[TASK] defect complex of an oxygen vacancy and an added chlorine atom near the a-HfO2/a-SiO2 heterointerface, 2.7 Å into the a-HfO2 from interface 1 (remark: one site in one model; the same calculation in HSE06 missed its lab check): +1/0 trap level above the valence band edge of amorphous HfO2 = 4.07 eV